## orthorhombic TaAg3Pt5 (Imm2)
GGA-PBEsol results
average volume per atom: 15.6 A^3/atom

## KAg3ZrSe4 (P-43m)
HSE results
average volume per atom: 30.9 A^3/atom

## tetragonal Nb5VW4 (P4/mmm)
GGA-PBEsol results
average volume per atom: 16.3 A^3/atom

## hexagonal ScCu2Ga3 (P6/mmm)
r²SCAN results
average volume per atom: 15.3 A^3/atom

## rhombohedral CuNiAl12 (R-3)
TM results
average volume per atom: 14.8 A^3/atom

## BaSr3Sn2O8 (Cm)
r²SCAN results
average volume per atom: 15.3 A^3/atom

## MgCu2SiS2Se2 (Fmm2)
GGA-PBEsol results
average volume per atom: 19.8 A^3/atom

## rhombohedral Sr2BiI (R-3m)
HSE results
average volume per atom: 41.5 A^3/atom

## Ta2Mo4B3C (Amm2)
r²SCAN results
average volume per atom: 11.6 A^3/atom

## LiSbSe2 (I41/amd)
GGA-PBEsol results
average volume per atom: 22.4 A^3/atom

## tetragonal Ru4RhAl5 (P4/mmm)
GGA-PBEsol results
average volume per atom: 13.2 A^3/atom

## Ir8Rh2Co (C2/m)
MACE-MPA-0 (machine-learned potential) results
average volume per atom: 14.1 A^3/atom

## tetragonal RhCo3 (P4/mmm)
GGA-PBEsol results
average volume per atom: 11.3 A^3/atom

## monoclinic LaSbO4 (C2/c)
r²SCAN results
average volume per atom: 13.9 A^3/atom

## cubic RhNiGe (F-43m)
r²SCAN results
average volume per atom: 14.3 A^3/atom

## trigonal SrSiBi2O8 (P-3)
GGA-PBEsol results
average volume per atom: 13.7 A^3/atom